formula  space group  system  method  remark  result
ε-HfH2  I4/mmm  -  rev-vdW-DF2  -  highest phonon wavenumber, LO-TO splitting not included 1382 cm^-1; zero-point energy 0.157 eV atom⁻¹; S_vib at 298 K per mole of formula units 41.3 J/(mol K)
amorphous phase of In-Ga-Zn-O with 2:1:2 cation stoichiometry  -  In atom (neighbours O at 2.08, 2.09, 2.11, 2.28 and 2.34 Å; nearest metal Zn at 3.04 Å; 4.16 Å from the defect) at an O vacancy (charge +1; the missing O was bonded to 1 In and 3 Zn; nearest metals Zn at 1.5 Å, Zn at 2.1 Å, In at 2.5 Å, Zn at 3.5 Å and Ga at 3.6 Å)  LAK on r²SCAN geometries  a learned potential made the glass; it may ionize in a larger cell; this form is never the stable one in HSE06  s-channel spin population in the atom's projector augmented-wave sphere 0.003 electrons; spin-up minus spin-down p occupancy of the atom's PAW sphere 0.000 electrons; nd↑ − nd↓ in the atom's PAW sphere 0.000 electrons
Pca2₁ HfO₂ with 6.25% Ti on the cation sites  -  (111) film at -1% biaxial strain, one quasi-random Hf30Ti2O64 cell, single domain, axis 1 the long one and 3 along the polarization as counted from fluorite  LDA  not checked against measurements  e33 -1.65 C/m²; e31 -1.29 C/m²; e32 -1.50 C/m²; e15 -0.19 C/m²; e24 0.77 C/m²
aqueous cleavage of the Si-O bond of Si(CH3)3-OSi(OH)3 (a cluster model of a silylated oxide or low-k film) by water (helped by acetic acid)  -  3 further explicit waters, etchant at 1 mol/L, direct path with no adduct  ωB97M-V/SMD//B3LYP-D4  this method missed its lab check  electronic part (gas phase) of the Gibbs activation barrier at 25 °C 57.5 kJ/mol; continuum solvation contribution to the Gibbs energy of activation at 25 °C -20.7 kJ/mol; zero-point vibrational energy (ZPVE) contribution to the Gibbs energy of activation at 25 °C -1.3 kJ/mol; thermal enthalpy term ΔH‡_therm of the Gibbs energy of activation at 25 °C 1.6 kJ/mol; ΔG‡ − ΔH‡ at 25 °C (entropic term, −TΔS‡) 52.1 kJ/mol
Mo2C  Pbcn  -  optB88-vdW//rev-vdW-DF2  not checked against measurements  harmonic-level free energy change on formation from the elements at 200 °C -0.169 eV atom⁻¹; harmonic-level free energy change on formation from the elements at 300 °C -0.171 eV atom⁻¹; harmonic-level free energy change on formation from the elements at 400 °C -0.172 eV atom⁻¹
LaPd  Cmcm  -  HSE06  not checked against measurements  Fermi surface area (both spin channels included) 23.7 Å⁻²; average carrier speed at the Fermi level 6.70 ×10⁵ m/s; density of states at the Fermi level 0.576 states/(eV atom)
rutile TiO2 with 1 Al for Ti and 1 interstitial H in 8 formula units  -  lowest arrangement found, (110) film clamped to the lattice of MoO2, space group P1, the ideal rutile cell's axes a ≤ b  PBEsol  the same calculation in PBEsol on the r2SCAN+rVV10 structure missed its lab check  electronic dielectric constant along a 5.74; clamped-ion permittivity along the b axis 5.87; optical permittivity ε∞ along c 7.17
HfO₄Zr  #7  Al atom occupying a Hf lattice site (Al(Hf)), polar orthorhombic phase, Hf and Zr in alternate (001) planes, charge +1, spin 1, about C1 symmetry, nucleus: Al with 5 O at 1.84 to 1.94 Å, part of the defect, 1.94 Å from the atom with the most spin  DD-PBE0 on HSE06 geometries  a lower, rearranged state exists; the isotropic part lacks core polarization  isotropic hyperfine parameter a for ²⁷Al -15.0 MHz; axial hyperfine coupling constant b of ²⁷Al with A∥ = a + 2b -0.38 MHz
a 2-atom Ru cluster on monolayer h-BN  -  lowest form found, unreacted with the surface  r²SCAN+rVV10  this method missed its lab check  per-atom dissociation energy of the supported cluster into isolated adatoms 1.08 eV; energy required to detach a single atom from the cluster onto the bare surface as an isolated adatom 2.17 eV; E/atom above the bulk metal 4.70 eV; Eb/n relative to isolated gas-phase atoms (positive = bound) 1.97 eV
Cu substituted at the Ni position in non-crystalline Ni₅₀Zr₅₀  -  mean over sites  RPBE on r²SCAN geometries  not checked against measurements; a learned potential made the glass; only 2 sites gave a value  substitutional energy with respect to bulk copper and bulk nickel 0.69 eV
NbSi2  P6222  Si on Nb's site paired with one Nb vacancy  PBEsol  the same calculation in r2SCAN missed its lab check on diffusion in compounds  defect formation energy (effective), E_f^eff, for the on-stoichiometry crystal at 300 °C 5.39 eV
pair of neutral Kr and Re atoms in vacuum  -  lowest electronic state found, the interaction energy over the bare nuclei's repulsion  scalar-relativistic r²SCAN  not checked against measurements  screening function at r = 0.8 Å 0.0117; screening function at r = 0.9 Å 0.00818; screening function at r = 1 Å 0.00576
gaseous phenol  -  O atom (bonded to H and C), isolated molecule  RPBE ΔSCF on r²SCAN+rVV10 geometries  -  O 1s BE (vs. E_vac, one-point calibration to experiment) 539.25 eV; O 1s BE shift from O with 2 bonded H neighbors in H₂O vapor -0.65 eV
amorphous oxide of Ga and Zn in the atomic ratio 1:2  -  O atom (bonded to 3 Zn; to 4 Zn without the defect; 2.96 Å from the defect) at interstitial H (charge -1; as H on metal; nearest metals Zn at 1.6 Å, Zn at 1.6 Å, Zn at 2.6 Å, Zn at 2.8 Å and Zn at 3.5 Å)  r2SCAN  not checked against measurements; a learned potential made the glass; usually not the lowest form at this charge; includes a lasting rearrangement of the glass; without the cell's charged background, about 0.2 eV higher per unit of positive charge; with the core hole its sign may differ  initial-state O 1s core-level shift (CLS) from the mean O binding energy in the defect-free film -0.57 eV; initial-state oxygen 1s core-electron binding energy minus that of the same atom without the defect -0.51 eV
Al₃Ta (103) surface  #139  outer planes as cut: Al/Al/Ta/Al at depths of 0.0/0.6/1.1/1.7 Å, axes: 3.8 × 3.8 × 8.6 Å  optB88-vdW//rev-vdW-DF2  not checked against measurements  surface energy γ (at mid-range chemical potentials) 1.95 J/m^2
the gas-phase dissociative electron attachment e⁻ + SeH(SiH3) → Se(SiH3)⁻ + H  -  -  PBE0-D3(BJ)//ωB97X-D3(BJ)  not checked against measurements  thermochemical threshold at 0 K 0.57 eV
ZrF₄(s)  C2/c  etch reaction ZrF4(s) + 4 HCOOH(g) → Zr(HCOO)4(g) + 4 HF(g)  rev-vdW-DF2//r²SCAN+rVV10  only r2SCAN+rVV10 has a lab check's verdict  overall reaction energy per atom removed 2.93 eV
amorphous SiO2 with 4.1 OH per nm²  -  band of the N-C stretch of CH3 bonded to N (mixed with the C-C stretch of CH3 bonded to C; the lower in wavenumber of 2 such; 2 modes per cell) at the reacting site before the step O-H* + O-Hf(NEtMe)3* → (O)2Hf(NEtMe)2* + HNEtMe (earlier: Hf(NEtMe)4 binds at O-H and loses NEtMe as HNEtMe), 1.5 nm² cell  PBEsol  not checked against measurements; one small patch, and a learned potential made the glass; rough, from few k-points  IR band intensity per simulation cell (sum over both field directions parallel to the surface) 86 km/mol
rearranged, fluorinated (1̄11) surface of monoclinic ZrO₂ with fluorine on it, after adsorbing 0.8 molecules of HF per square nanometer  -  1.33 nm² cell  r²SCAN+rVV10  a rebuilt layer, which a real surface needn't reach  initial-state mean Bader charge of the surface oxygen atoms that go on to bond 1 added H -1.27 e; ⟨q_Bader⟩ after modification, surface O coordinated by 1 added H -1.32 e; pre-modification average O–Zr back-bond distance (bonds that remain unbroken) at surface O sites that bind 1 added H 2.093 Å; dbb(O–Zr), mean over intact back bonds, after modification, surface O bonded to 1 added H 2.244 Å
aqueous cleavage of the Si-N bond of SiF3-NHSiH3 (a cluster model of silicon nitride) by NH2OH (by its O)  -  3 further explicit waters, etchant at 1 mol/L, an alternative to the lowest path found, associative path  PBE0-D3(BJ)/SMD//B3LYP-D4  this method missed its lab check; rough, as a constrained structure stands in for a saddle; ωB97M-V's Si-N barriers are far below those from measured etch rates  Δ‡G at 25 °C (greatest increase from the reactants or any preceding local minimum) 39.0 kJ/mol
surface reaction TiF₂(ads) → TiF(ads) + F(ads) on C49-TiSi₂(021) with Si termination (lattice parameters a < c < b)  -  -  RPBE//rev-vdW-DF2  the surface itself rearranges  activation energy from the adsorbed reactant 0.39 eV
Si(001) with an overlayer of SiO₂ (model 2)  -  O atom (bonded to 2 Si at 1.62 to 1.63 Å with an angle of 149°; 5.1 Å into the amorphous SiO2 from the interface) in a stack  HSE06  one small model of the interface  ground-state IAO charge of O -0.93 e
F-covered Si(111)  -  reaction H2(g) + F* → H* + HF(g) (exchange with a surface group; the two bonds swap partners) at a surface Si atom, 1.15 nm² cell  transition-state theory on HSE06-D3(BJ)//r²SCAN+rVV10 with a ωB97M-V cluster correction  not checked against measurements  log10 of the number of barrier crossings per second per free site from the gas at 1 Torr, 400 °C -12.9; log10 of the number of barrier crossings per second per free site from the gas at 1 Torr, 600 °C -9.0; log10 of the number of barrier crossings per second per free site from the gas at 1 Torr, 800 °C -6.5; log10 of the number of barrier crossings per second per free site from the gas at 1 Torr, 1000 °C -4.7
the gas-phase reaction GaMe3 + H2O → GaMe2(OH) + CH4  -  -  ωB97M(2)//PBE0-D3(BJ)  not checked against measurements  ΔrH(298 K) -87.9 kJ/mol
wurtzite AlN alloyed with Mg and Ta at 33.3% and 16.7% of the cation sites, respectively  -  stress-free, one quasi-random Al24Mg16Ta8N48 cell, single domain  r2SCAN  not checked against measurements; functionals disagree widely  e33 2.78 C/m²
outdiffusion of carbon at the Mo₃Si(110) surface with Si termination  -  1.5 C atoms/nm², from its most stable site up to 2.15 Å deep to that on the surface  rev-vdW-DF2  not checked against measurements  effective barrier for the overall process, ZPE not included 0.58 eV; ZPE(TS) − ZPE(IS) -0.04 eV; pre-exponential factor at 300 °C 8.6e+12 s⁻¹
product complex of the gas-phase reaction RuCp2 + SiH(OSiH3)3 → RuHCp + Si(OSiH3)3(cyclo[CHCHCHCHCH])  -  singlet; second reactant: a molecular model of a hydride; surface modeled: silica  r²SCAN-D4//ωB97X-D3(BJ)  not checked against measurements  H − H(separated reactants) at 298 K 42.4 kJ/mol
vacancy-compensated Hf-doped Al₀.₆₇Sc₀.₃₃N in the layered hexagonal phase, kept flat, with 18.8% Hf and 6.25% vacancies per cation site  -  stress-free, one quasi-random Al20Sc16Hf9N48 cell  r²SCAN+rVV10  -  mean Bader net atomic charge on aluminum 2.50 e; mean Bader net atomic charge on scandium 1.89 e; mean Bader net atomic charge on hafnium 2.34 e; mean Bader net atomic charge on nitrogen -2.11 e
Σ5 (001) twist grain boundary in CsCl-type IrAl  -  -  r2SCAN  not checked against measurements; a lower structure may exist  grain boundary energy per unit area 1.555 J/m^2; excess volume per area, ΔV/A 0.62 Å
amorphous oxide of In and Ga in the atomic ratio 1:1  -  O atom (bonded to 2 In and 1 Ga; 3.98 Å from the defect) at interstitial H (charge +1; as a hydroxyl; nearest metals Ga at 2.5 Å, Ga at 2.6 Å, In at 2.7 Å, In at 3.0 Å and In at 3.0 Å)  HSE06 on r²SCAN geometries  such values missed their lab check; a learned potential made the glass  ¹⁷O quadrupolar coupling constant C_Q 4.94 MHz
Ir(MeCp)(cod) adsorbed on Ir(211) precovered with 7.7 O per nm²  -  1.82 nm² cell, cod: 1,5-cyclooctadiene  r²SCAN+rVV10//rev-vdW-DF2  the same calculation in rev-vdW-DF2 missed its lab check on clean surfaces; an adsorbed state may be short-lived; it binds differently on the clean surface  ΔE_ads relative to the clean surface (positive = weaker adsorption) 2.31 eV
clean (110) facet of Mo  -  MoCl5 adsorbed on a full inhibitor layer of pinacolborane (bound by HBpin → BC6H12O2* + ½ H2; 2.6 per nm²), less one molecule per cell,, 1.54 nm² cell  r²SCAN+rVV10  not checked against measurements  adsorption energy of the intact molecule, negative when bound -6.87 eV